Calculated properties

Formula & Space group & Functional & Average plasma frequency [eV] \\
\hline
AuHgCd intermetallic & P3m1, No. 156 & r2SCAN+rVV10, from the Fermi surface & 7.92 \\
niobium disulfide & C2/m, No. 12 & r2SCAN+rVV10, from the Fermi surface & 2.88 \\